RbGd3F10 (P6_3mc, No. 186) by HSE06 → calculated bandgap 9.20 eV
LiAcPt2In (I-4m2, No. 119) by r²SCAN → average Bader volume of Li 3.5 Å3, average Bader volume of Ac 24.2 Å3, average Bader volume of Pt 29.1 Å3, average Bader volume of In 22.7 Å3
MgTiO3 (P-1, No. 2) by r²SCAN → C45 13.3 GPa, C46 -2.3 GPa, C56 -9.8 GPa
Ca2ZnPN (P2_1/m, No. 11) by GW (G0W0 from r²SCAN) → calculated minimum direct band gap 2.36 eV, quasi-particle pole strength at the valence band top 0.76, CBM quasiparticle weight Z 0.79, calculated energy gap including spin-orbit interaction 1.99 eV, calculated spin-orbit-corrected direct band-gap energy 2.36 eV
C11H7Co2N3O7 (P-1) by r²SCAN+rVV10 → 3d orbital population per Co atom (occupied states) 7.2, occupied Co 3d band center relative to the valence band maximum -1.98 eV, 2p orbital population per C atom (occupied states) 2.3, occupied C 2p band center relative to the valence band maximum -5.93 eV, 2p orbital population per O atom (occupied states) 4.8, occupied O 2p band center relative to the valence band maximum -4.94 eV
Cu2GaSbS4 (Pmn2_1, No. 31) by r²SCAN → 3d orbital population per Cu atom (occupied states) 9.7, occupied Cu 3d band center relative to the valence band maximum -1.85 eV, 4s orbital population per Ga atom (occupied states) 1.0, occupied Ga 4s band center relative to the valence band maximum -8.75 eV, 4p orbital population per Ga atom (occupied states) 1.7, 5s orbital population per Sb atom (occupied states) 1.9
CoNi2Ir (I-4m2, No. 119) by r²SCAN → magnetic moment at the Co site 2.14 μB, magnetic moment at the Ir site 0.87 μB
Sc2PtZn (P4/mmm, No. 123) by r²SCAN → 3d orbital population per Sc atom (occupied states) 2.0, occupied Sc 3d band center relative to the Fermi level -2.24 eV, 5d orbital population per Pt atom (occupied states) 9.0, occupied Pt 5d band center relative to the Fermi level -3.82 eV, 3d orbital population per Zn atom (occupied states) 9.9, occupied Zn 3d band center relative to the Fermi level -7.27 eV
PbBi6O12 (R-3, No. 148) by r²SCAN → DOS(E_F) 0.47 per eV per atom
Mg4TiPd5 (P4/mmm, No. 123) by r²SCAN → DOS(E_F) 0.41 per eV per atom
B2 CoAl by r²SCAN → CIELAB lightness L* 76, CIE 1976 a* coordinate -1, b* coordinate in CIELAB colour space 9, chroma (C*_ab) 9
TaW2 (Cmcm) by r²SCAN → average QTAIM charge of Ta 0.75 e, average QTAIM charge of W -0.37 e
Zr2Ru (I4/mmm) by r²SCAN → number of interstitial electrons per formula unit 0.12
Zr2NiSi2 (C2/m, No. 12) by r²SCAN → ε_1 at 633 nm 3.4, imaginary part of the relative permittivity at 633 nm 21
BiCoPtO6 (P-31c, No. 163) by r²SCAN+U → mean atomic volume 11.3 Å³ per atom
Rb2Pb2AsP (P3m1) by r²SCAN+rVV10 → mean atomic volume 33.7 Å³ per atom